## orthorhombic Y2Ni2Sn in No. 71, (013) surface, without spin polarization
r2SCAN+rVV10 results
specific surface energy: 1.6 J/m2

## Sc2CI2 in R-3m, (01-18) surface
r2SCAN+rVV10 results
specific surface energy: 0.3 J/m2

## monoclinic GaP3O9 in No. 9, (110) surface
DFT (r2SCAN) results
remark: may be polar
specific surface energy: 1.0 J/m2

## BeAl2SiN4 in Pc, (010) surface
r2SCAN+rVV10 results
specific surface energy: 2.1 J/m2

## Mn3Fe in Pmmm, (102) surface
DFT (r2SCAN) results
specific surface energy: 1.9 J/m2

## MgSb4Se7 in P-3m1, (10-12) surface
r2SCAN+rVV10 results
specific surface energy: 0.4 J/m2

## orthorhombic ordered Bi2Se1.5S1.5 in No. 26, (001) surface
r2SCAN+rVV10 results
specific surface energy: 0.3 J/m2

## CaMg8 in I4/mmm, (411) surface
DFT (r2SCAN) results
specific surface energy: 0.7 J/m2

## orthorhombic ordered Ba0.5Sr0.5Dy2O4 in No. 26, (001) surface
DFT (r2SCAN) results
specific surface energy: 1.1 J/m2

## NiTiF6 in R-3, (01-12) surface
r2SCAN+U results
specific surface energy: 0.4 J/m2

## monoclinic In10SnS14 in No. 6, (101) surface
DFT (r2SCAN) results
specific surface energy: 0.4 J/m2

## rhombohedral TlGe3SbTe5 in No. 160, (10-17) surface
r2SCAN+rVV10 results
specific surface energy: 0.4 J/m2

## orthorhombic CaCo2O4 in No. 59, (021) surface, without spin polarization
r2SCAN+U results
remark: may be polar
specific surface energy: 2.0 J/m2

## kesterite-type Cu2MgSnS4, (110) surface
r2SCAN+rVV10 results
specific surface energy: 1.0 J/m2

## tetragonal RbZn4P3 in No. 123, (102) surface
r2SCAN+rVV10 results
specific surface energy: 0.5 J/m2

## orthorhombic Nb2CuSi2 in No. 71, (110) surface
r2SCAN+rVV10 results
specific surface energy: 2.1 J/m2

## orthorhombic Ti3W13 in No. 38, (111) surface
DFT (r2SCAN) results
specific surface energy: 3.2 J/m2

## tetragonal La4InSb2 in No. 122, (301) surface
r2SCAN+rVV10 results
specific surface energy: 1.0 J/m2

## hexagonal Zr6CoGa2 in No. 189, (10-10) surface
DFT (r2SCAN) results
specific surface energy: 1.8 J/m2

## trigonal Cr5Se6S2 in No. 164, (01-11) surface
DFT (r2SCAN) results
specific surface energy: 0.6 J/m2

## hexagonal Ni2NbGa in No. 194, (11-20) surface
DFT (r2SCAN) results
specific surface energy: 2.3 J/m2

## monoclinic MgP4 in No. 14, (110) surface
DFT (r2SCAN) results
specific surface energy: 0.8 J/m2

## Li2Pt2Sn in P-1, (2-10) surface
r2SCAN+rVV10 results
specific surface energy: 1.2 J/m2

## TaZnAl in Cmcm, (110) surface
DFT (r2SCAN) results
specific surface energy: 2.3 J/m2

## cubic CaGdPt4 in No. 216, (311) surface
DFT (r2SCAN) results
specific surface energy: 1.5 J/m2

## ferroelectric orthorhombic HfO2, (111) surface
DFT (r2SCAN) results
remark: may be polar
specific surface energy: 1.6 J/m2

## orthorhombic ScAsS in No. 62, (210) surface
DFT (r2SCAN) results
specific surface energy: 0.6 J/m2

## monoclinic Tl2PbZrSe4 in No. 15, (20-1) surface
r2SCAN+rVV10 results
specific surface energy: 0.4 J/m2

## orthorhombic Fe2Ni in No. 63, (131) surface
DFT (r2SCAN) results
specific surface energy: 2.2 J/m2

## tetragonal SbTe3 in No. 123, (102) surface
r2SCAN+rVV10 results
specific surface energy: 0.3 J/m2

## orthorhombic Ta3O7F in No. 65, (110) surface
DFT (r2SCAN) results
specific surface energy: 0.7 J/m2

## trigonal CaZnTeS in No. 156, (10-13) surface
DFT (r2SCAN) results
specific surface energy: 0.4 J/m2